First-principles data

BiCu3S4Sn (space group Pm)
functional: r2SCAN+rVV10
energy above competing phases: 37 meV/atom
cohesive energy: 3.77 eV/atom
states at Fermi level: 0.39 per eV per atom

CoRhBi2 (space group Pmm2)
functional: r2SCAN+rVV10
energy above competing phases: 345 meV/atom
states at Fermi level: 0.67 per eV per atom